Simulation summary

r2SCAN on HSE06 geometries run on HfO2 (Pca21), Sr on Hf's site next to Sr on Hf's site, charge -1, spin 1/2, about C1 symmetry, nucleus: Sr with 8 O at 2.31 to 3.12 Å, part of the defect, 3.35 Å from the atom with the most spin (remark: the electron may be partly the host's own) finished: quadrupole coupling eQVzz/h of ⁸⁷Sr = -62.4 MHz, net spin on the atom (in its Voronoi cell) = 0.000 electrons